DyO6Tm3 (space group R3, rhombohedral) | DD-RSH-CAM (remark: 4f levels left out) | computed E_gap: 7.40 eV
HgS (mercuric sulfide) (space group Pnma, orthorhombic) | HSE | computed E_gap: 2.39 eV; vs measured: HgS (cinnabar (alpha), P3121): band gap = 2.1 eV (direct)